- CsK₂RhCl₆ (Pmmn): r²SCAN+rVV10 heat of formation -1.73 eV per atom
- Pr₂Hf₂O₅S₂ (I4/mmm): r2SCAN atomic volume 17.5 Å3/atom